DFT results

alpha-NaAlO₂ by WC => calculated bandgap energy 5.1 eV
Ta3TiW2C3 (P3m1) by r²SCAN+rVV10 => electronic DOS in a window of about ±0.2 eV centered on the Fermi energy 0.430 states/eV per atom
ZrTiW2Si2 (P4mm) by r²SCAN => density 9.475 g/cc, average nearest-neighbor distance ⟨dNN⟩ 2.658 Å, a-axis lattice constant 3.727 Å, cell parameter along the c axis 7.101 Å, average distance from the W site to its 8 nearest neighbors 2.643 Å
CuCd2InSe4 (Cm), +2% biaxial strain in the (010) plane, other dimensions held by r²SCAN (remark: without LO-TO splitting) => ω_max(Γ) 195 cm^-1